When the etch step (*O)3Si(OH) + HF(g) + HF(g) → (*O)2SiF(OH) + *OH + HF(g) (HF breaking the Si-O back bond, with a second HF as the proton's relay) on amorphous SiO₂ with a free OH density of 1.4 nm⁻² (at the Si atom initially coordinated to four O atoms at 1.62, 1.63, 1.65 and 1.66 Å, breaking the 1.66 Å bond, 1.45 nm² supercell) is calculated with RPBE//r2SCAN+rVV10 (remark: r2SCAN+rVV10 missed its lab check on barriers; a higher saddle may lie on the way; one patch of a glass that a learned potential made; one site of one small amorphous model; the barrier may be largely the molecule's release from another site; the surface is metastable, as it has a lower form), the activation barrier (from the adsorbed state) is 0.91 eV.
When the etch step Cl2(g) → Cl (on a further H) + Cl (on the site's own Ge and its neighbour Ge), with the surface's Ge-Ge (the named bond) and Ge-Ge and Ge-H parted, which frees HCl (the first reaction of Cl2 near the Ge-Ge back bond of (*Ge)(*GeH)GeCl2; once the site has reacted with 1 HCl) on Ge(110), with one H on each top Ge atom (1.36 nm² cell) is calculated with r2SCAN+rVV10 (remark: this method missed its lab check on barriers; a lower path may exist; another bond may react more easily), the activation barrier (from the adsorbed state) is 0.31 eV, the transition-state energy (relative to the separated reactants) is 0.01 eV, the reverse barrier is 1.33 eV and the overall barrier (largest rise from any state to a later one) is 0.31 eV.